Simulation summary

ωB97X-D3(BJ) predicts that the gas-phase ligand-exchange reaction TaH2Cl3 + AlH3 → TaH3Cl2 + AlH2Cl has a distance between the Ta and Cl atoms of the reacting bond in the first reactant of 2.28 Å, a BO_Mayer(Ta–Cl) of the reacting bond in reactant 1 of 1.21, a Ta partial charge in the first reactant (Hirshfeld scheme) of 0.57 e, a length of the reacting Al–H bond in the second reactant of 1.59 Å, a Mayer bond order of the second reactant's reacting aluminum–hydrogen bond of 0.95 and an aluminum partial charge in reactant 2 (Hirshfeld scheme) of 0.49 e.
LAK on r²SCAN geometries gives a Zn atom (bonded to 4 O; 3.40 Å from the defect) at an O vacancy with one H 2.1 Å away (charge -1; as H on metal; the missing O was bonded to 1 Ga and 3 Zn; the metals nearest to the vacant site are Ga at 1.5 Å, Zn at 1.7 Å, Zn at 1.8 Å, Zn at 2.0 Å and Zn at 3.3 Å) in amorphous In-Ga-Zn-O (In:Ga:Zn = 1:1:2) (remark: such values missed their lab check; a learned potential made the glass; it may ionize in a larger cell; metals trap two of the electrons, and in HSE06 such forms are almost never as stable as charge +1) a zinc-67 quadrupolar coupling C_Q of -29.3 MHz.
HSE06 on r²SCAN geometries predicts that cobalt interstitial in amorphous ZrSiO4 (+2 charge state, average over supercells) (remark: not checked against measurements; a learned potential made the glass) has an activation barrier for moving 10 Å from the ground-state site of 1.82 eV.
rev-vdW-DF2//r²SCAN+rVV10 predicts that the etch step (*N)2(*NH)Si(NH2) + HF(g) → (*N)2(*NH)SiF + NH3(g) (HF replacing NH2, with a neighbouring group of the surface as the proton's relay) on amorphous Si3N4 with 4.3 NH2 and 4.3 NH per nm² (at the Si that starts bonded to N at 1.71, N at 1.71, N at 1.81 and N at 1.85 Å, whose 1.71 Å bond breaks, 1.16 nm² cell) (remark: not checked against measurements; a proton is already shared or passed in the adsorbed state; one patch of a glass that a learned potential made; one site of one small amorphous model; the surface is metastable, as it has a lower form) has an energy of adsorption before reaction (negative = favourable) of -0.92 eV.
rev-vdW-DF2 gives AlH2Cp adsorbed on Al/Cu-terminated η2-CuAl(001) (axes b < c < a) (remark: this method missed its lab check on binding energies) a G_ads (harmonic), 10 Pa, 200 °C of -0.79 eV, a G_ads (harmonic), 10 Pa, 300 °C of -0.52 eV and a G_ads (harmonic), 10 Pa, 400 °C of -0.25 eV.
r²SCAN on HSE06 geometries gives Li on Al's site next to a vacancy of N in wurtzite AlN [P63mc] (charge 0, spin 1/2, about Cs symmetry, nucleus: Li with 3 N at 1.94 to 1.96 Å, part of the defect, 3.42 Å from the atom with the most spin) a ⁷Li isotropic hyperfine coupling constant of -2.75 MHz, a lithium-7 axial hyperfine parameter (A∥ − a_iso)/2 of 1.46 MHz, an e²qQ/h for ⁷Li of -0.43 MHz and an integrated spin magnetization in the atom's Voronoi volume of 0.069 electrons.
DFT-r2SCAN predicts that Zn-site Sb in ZnMgO2 [#26] (ordered alloy) has a minimum Sb–O interatomic distance in charge state +3 of 1.92 Å and a Sb off-site displacement, q = +3 of 0.28 Å.
optB88-vdW//rev-vdW-DF2 predicts that the splitting of SiH3CH3* into CH3* and SiH3* on the silicon-terminated (10-12) face of TaSi2 already carrying 15.7 adsorbed fluorine atoms per square nanometer (periodic surface cell of 1.53 square nanometres) (remark: the same calculation in rev-vdW-DF2 missed its lab check on clean surfaces' barriers; the surface itself rearranges; the layer rearranges into a lower form than its reference; the layer has a lower arrangement that the search missed; the barrier may be too high, as the path starts above the reactants' lowest state; counts from the reactant's rearranged layer; the top may be too high, as its layer is in a higher form than the reactant's; the search may have missed a lower arrangement of the layer; may include a further rebuilding of the surface) has an intrinsic activation energy of the surface step, from the adsorbed reactant of 1.63 eV.
DFT-HSE06 gives vacancy-compensated Sc-doped Hf0.25Zr0.75O2 (monoclinic, P21/c) with 12.5% Sc on cation sites and 3.12% vacancies on O sites (fully relaxed Zr21Hf7Sc4O62 supercell, one special quasi-random structure) an average low-frequency dielectric constant at constant strain of 18.1, a lowest eigenvalue of the clamped static dielectric tensor of 15.8, a second-largest principal static permittivity at constant strain of 18.9 and a largest eigenvalue of the static dielectric tensor at fixed strain of 19.6.
r²SCAN + T-matrix predicts that Sb on Ga's site in zinc-blende GaAs [F-43m] (charge +1, 1 unpaired electron) (remark: not checked against measurements; the defect's scattering is probably a little low; a charged defect's resonance can depend on the cell's size; leaves out scattering by the defect's spin or reorientation) has a lowest resonance frequency in phonon scattering from the phase shifts, including broad resonances of 1.4 THz.
rev-vdW-DF2 predicts that an ordered monolayer of the phosphonic acid C11H23O3P (R-PO(OH)2 → RPO3H* + H*, R = undec-10-enyl, H* on a surface anion) on pristine m-ZrO2(-111) (2.25 molecules/nm², 1 per cell) (remark: protons moved, so the layer isn't quite the equation's product) has a no. of gauche bonds in tails of 0 per cell, a mean molecule–substrate bond count of 3 per molecule and an average length of the bonds between the molecule's oxygen and surface zirconium of 2.18 Å.
TASK on r²SCAN geometries gives ZnO (space group P63mc) doped with 2.6×10²¹ cm⁻³ Ti (6.25% of the Zn sublattice) (neutral dopants repeated periodically, r2SCAN lattice constants of the undoped host, site symmetry m (C_s), SOC neglected) (remark: not checked against measurements; another form is close in energy, and other methods may prefer it) a dopant-induced shift ΔE of the lowest-lying sublevel of the majority-spin valence-band edge of -0.609 eV, a spectral weight of the lowest level of the split valence band edge (majority spin) of 8 %, an energy shift on doping of the second-lowest component of the split valence band maximum in the majority-spin channel of -0.016 eV and a share of the valence-band-edge spectral weight in its second-lowest split component (majority spin) of 73 %.
r²SCAN+rVV10 with HSE06 band edges gives Al in an interstitial position in 2H-MoTe2 (remark: a lower state may be missing; a further charge may be stable) a lowest stable net charge of -1 e.
DFT-r2SCAN gives an O atom (bonded to 4 In; 3.52 Å from the defect) at an O vacancy holding two H (charge +2; as one H on metal and a hydroxyl; the missing O was bonded to 2 In and 2 Zn; nearest metals Zn at 2.2 Å, In at 2.2 Å, Zn at 2.3 Å, In at 2.6 Å and In at 2.9 Å) in amorphous In-Zn oxide (In:Zn = 2:1) (remark: such values missed their lab check; a learned potential made the glass; includes a lasting rearrangement of the glass) a nuclear quadrupole coupling constant C_Q of ¹⁷O of 1.72 MHz and an EFG asymmetry parameter η of 0.87.
DFT-HSE06 gives Al on Si's site next to C on Si's site in α-quartz SiO2 [P3221] (in its lowest form at each charge) (remark: not checked against measurements) a ΔE^f (q = -1, E_F = E_v, hydrostatic, ΔV/V_0 = -1.5%) of -58 meV, a ΔE^f (q = -1, E_F = E_v, hydrostatic, ΔV/V_0 = +1.5%) of 56 meV, an E_form(ε_biax = -2%) − E_form(ε_biax = 0), (001) plane, q = -1, E_F = E_V of -121 meV, an E_form(ε_biax = +2%) − E_form(ε_biax = 0), (001) plane, q = -1, E_F = E_V of 106 meV, a formation energy at -1% strain under [100] uniaxial stress relative to the unstrained crystal, charge state -1, energetically most favourable orientation, Fermi level at the valence band maximum of -58 meV and a formation energy at +1% strain under [100] uniaxial stress relative to the unstrained crystal, charge state -1, energetically most favourable orientation, Fermi level at the valence band maximum of -21 meV.
harmonic transition-state theory on RPBE//rev-vdW-DF2 predicts that the surface reaction CH3CH2I_ads → CH2CH2I_ads + H_ads on Mo(110) with 10.7 × 10¹⁴ cm⁻² of preadsorbed F (periodic surface cell of 1.12 square nanometres) (remark: the layer has a lower arrangement that the search missed; the barrier may be too high, as the path starts above the reactants' lowest state; the layer rearranges into a higher form than its reference, and a lower one may exist) has a log₁₀ of the forward rate constant k_f (s⁻¹) at 200 °C of -0.8, a log₁₀ of the forward rate constant k_f (s⁻¹) at 300 °C of 1.4 and a log₁₀ of the forward rate constant k_f (s⁻¹) at 400 °C of 3.0.